First-principles data

compound, method, remark, absolute thermoelectric power at 300 K [μV K⁻¹]
a-Mo₇₂Ti₁₆Nb₁₂ (at.%), r²SCAN, a learned potential made the glass; some cells are partly ordered; not converged, 2.4
a-Ti₆₄Ni₃₆ (at.%), r²SCAN, a learned potential made the glass; not converged, 1.6
amorphous Ni55N31Si14, r²SCAN, a learned potential made the glass; not converged, 2.7
amorphous Ni55P23Ta17W5, r²SCAN, a learned potential made the glass; not converged, 2.2